Computed values

Task: estimate the r2SCAN+rVV10 result for ordered Ba0.75Ca0.25La2Se4 (#81).
Answer: theoretical density 6.03 g/cm3, energy above the convex hull of competing phases 6 meV atom⁻¹ and E_coh per atom 5.44 eV per atom

Q: What does rev-vdW-DF2 give for WI4Br2 (#12)?
A: The cell volume per atom is 34 Å^3/atom.